DFT results

monoclinic HfZrO4 (Pc), complex of substitutional strontium on the hafnium site and substitutional tungsten on the hafnium site (Sr_{Hf}–W_{Hf}), ordered arrangement of the alloy atoms by PBE0 => charge-state transition level (0/−) referenced to the VBM 3.81 eV, charge-state transition level (−/2−) referenced to the VBM 4.29 eV, charge-state transition level (2−/3−) referenced to the VBM 5.33 eV
monoclinic La2Zr2O7 (C2/m), substitutional nitrogen on the oxygen site (N_{O}), Wyckoff position 4i (0.44, 0, 0.72) by HSE => charge-state transition level (2+/+) referenced to the VBM 1.60 eV, charge-state transition level (2+/+) under the CBM 4.03 eV, charge-state transition level (+/0) referenced to the VBM 1.85 eV, charge-state transition level (+/0) under the CBM 3.79 eV, charge-state transition level (0/−) referenced to the VBM 2.11 eV, charge-state transition level (0/−) under the CBM 3.53 eV